{"formula": "W4S5Se3", "sg": "P3m1", "xc": "HSE06@PBE", "calculated widest gap near the Fermi level [eV]": 1.196, "calculated gap between filled and empty levels [eV]": 1.196}
{"formula": "LiAg3O2", "sg": "Ibam", "xc": "HSE06@PBE", "calculated band gap [eV]": 1.70}
{"formula": "PdPtGeSi", "sg": "Pmn21", "xc": "rSCAN", "remark": "doubtful: it includes the strain energy of another functional's geometry", "energy of mixing from Pd2GeSi and Pt2GeSi in the Pmn21 structure [meV/atom]": -21.57}
{"formula": "VNbS4", "sg": "P-6m2", "case": "titanium substituting for vanadium (Ti_{V}), 1 out of 4", "xc": "SevenNet-0 (machine-learned potential)", "remark": "doubtful: it includes the strain energy of another functional's geometry", "substitution energy [eV]": -1.12}
{"formula": "Mn2STe(11-20) surface", "sg": "R3m", "case": "8.3-Å-thick slab", "xc": "PBE", "largest spin moment on one atom [μB]": 4.381}
{"formula": "1T-PtSSe", "case": "2D sheet, 3 layers thick", "xc": "r²SCAN", "remark": "doubtful", "ionization energy [eV]": 5.86}
{"formula": "GaAlPSb(11-20) surface", "sg": "P3m1", "case": "4.1-Å-thick slab", "xc": "LDA", "electron affinity [eV]": 4.12}
{"formula": "L12 PtNi3(111) surface", "sg": "Pm-3m", "case": "8.4-Å-thick slab", "xc": "LDA", "remark": "doubtful: it includes the strain energy of another functional's geometry", "surface energy [J/m²]": 2.30}
{"formula": "silicon carbide", "sg": "C2/m", "case": "nitrogen substituting for carbon (NC), 1 out of 14", "xc": "PBE+D3(BJ)", "lattice constant a [Å]": 3.771, "lattice constant b [Å]": 9.640, "lattice constant c [Å]": 3.124, "mean distance from the doped site to its nearest neighbour [Å]": 1.373, "change in volume per atom [%]": -0.988}
{"formula": "HfZr2TiO8", "sg": "I-4", "xc": "PBEsol", "volume [Å³ per atom]": 10.9}
{"formula": "Ca3ZnCu2O6", "sg": "P2/m", "case": "neutral hydrogen in an interstitial position (H_{i}), 24-atom supercell, referenced to the pure elements", "xc": "optB86b-vdW", "remark": "doubtful: it includes the strain energy of another functional's geometry", "formation energy [eV]": 0.07}
{"formula": "Au2Al", "case": "(001) film, about 9 Å thick, with In for the outermost Au", "xc": "PBEsol", "work function [eV]": 3.97}
{"formula": "Zr3S4Se2", "sg": "C2/m", "xc": "PBE0@PBE", "calculated smallest direct gap [eV]": 2.327}
{"formula": "cobalt aluminide", "sg": "P213", "case": "neutral aluminum-on-cobalt antisite defect (AlCo), supercell of 32 atoms", "xc": "r²SCAN", "remark": "doubtful", "net spin moment of the cell [μB]": 10.64}
{"formula": "rock-salt lead(II) telluride", "measured": "a = 6.46 Å (cubic, 298 K)", "xc": "r²SCAN", "lattice constant a [Å]": 6.536}
{"formula": "GeSi2O6", "sg": "C2", "xc": "PBEsol", "volume [Å³ per atom]": 13.1}
{"formula": "CaF2", "sg": "Pnma", "case": "(010) surface, 7.1 Å film", "measured": "CaF2 (Fm-3m): ionisation energy 11.96 eV (printed as work function, counted from valence band top)", "xc": "r²SCAN", "ionization energy [eV]": 8.18}
{"formula": "Ba2ScTaO6", "sg": "P4/mmm", "case": "neutral H interstitial, 30-atom cell, from the pure elements", "xc": "SevenNet-l3i5 (machine-learned potential)", "formation energy [eV]": 2.97}
{"formula": "Ga2AlAs2Sb", "sg": "Pmn21", "case": "Sn substituting for Sb, 1 in 4", "xc": "PET-OMAD-S (machine-learned potential)", "substitution energy [eV]": 0.80}
{"formula": "IrSbS(100) surface", "sg": "Pmn21", "case": "3.8-Å-thick slab", "xc": "revPBE", "electron affinity [eV]": 4.32}
{"formula": "B3 magnesia(110) surface", "case": "6.5-Å-thick slab", "xc": "r²SCAN", "mean distance to the nearest neighbour [Å]": 1.905, "distance between the film's outermost nuclei [Å]": 4.737, "shortest distance between two atoms [Å]": 1.868}
{"formula": "GaAl5P6", "sg": "Pm", "case": "neutral P vacancy (site 6 of 6), 24-atom cell, from the pure elements", "xc": "PBEsol", "formation energy [eV]": 3.91}
{"formula": "GaAlN2", "sg": "P3m1", "case": "(11-20) surface, 4.8 Å film", "xc": "PBEsol+D3(BJ)", "calculated smallest direct gap [eV]": 1.546}
{"formula": "CrNbO4", "sg": "I-4m2", "case": "(100) surface, 7.7 Å film", "xc": "AM05", "largest spin moment on one atom [μB]": 2.753}
{"formula": "Al5As2Sb3(100) surface", "sg": "I-4m2", "case": "6.3-Å-thick slab", "xc": "PBEsol", "mean distance to the nearest neighbour [Å]": 2.548, "distance between the film's outermost nuclei [Å]": 4.891, "shortest distance between two atoms [Å]": 2.458}
{"formula": "KH2N", "sg": "P21/m", "case": "neutral interstitial nitrogen (N_{i}), supercell of 32 atoms", "xc": "PBE", "net spin moment of the cell [μB]": 1, "largest spin moment on one atom [μB]": 0.299}
{"formula": "Cu2ZnGeSe4", "sg": "I-4", "case": "neutral Cu-on-Ge antisite, 32-atom cell, from the pure elements", "xc": "LDA", "formation energy [eV]": 0.76}
{"formula": "scandium sesquisulfide(010) surface", "sg": "C2/m", "case": "5.5-Å-thick slab", "xc": "vdW-DF-cx", "remark": "doubtful: it includes the strain energy of another functional's geometry", "surface energy [J/m²]": 0.83}
{"formula": "InGaAlP3(010) surface", "sg": "Imm2", "case": "7.9-Å-thick slab", "xc": "LDA", "ionization energy [eV]": 5.55}
{"formula": "WVS4", "sg": "C2/m", "case": "2D sheet, 4 layers thick", "xc": "PBE+D3(BJ)", "mean distance to the nearest neighbour [Å]": 2.356, "height between the outermost atoms [Å]": 20.79, "mean spacing of the layers [Å]": 5.908}
{"formula": "α-quartz silicon dioxide(0001) surface", "case": "7.3-Å-thick slab", "measured": "SiO2 (quartz, P3121): mean surface energy 0.78 J/m² (powder)", "xc": "r²SCAN", "surface energy [J/m²]": 2.59}
{"formula": "Sc2TiSiO7", "sg": "Cm", "xc": "PBEsol", "volume [Å³ per atom]": 12.2}